Computed values

Formula & Symmetry & System & Theory & Result & expt. \\
\hline
BaPdBN & P4/nmm & - & PET-OMat-S (machine-learned potential) & E$_{f}$ -0.79 eV atom⁻¹ & - \\
Sn$_{2}$Ge$_{4}$SeTe$_{5}$ & C2/m, no. 12 & - & SevenNet-0 (machine-learned potential) & average volume per atom 28.4 Å³/atom & - \\
CaO & Pm-3m & at 4 GPa & HSE06 hybrid DFT & CBM effective mass 0.58 m_e & CaO (phase not stated) at ambient pressure: electron mass 0.5 m_e (700 K, Hall mobility) \\
W$_{6}$PtRh & P4/mmm, no. 123 & - & r2SCAN meta-GGA & near-Fermi-level density of states (DOS, window half-width ≈ 0.2 eV) 0.842 states/eV per atom & - \\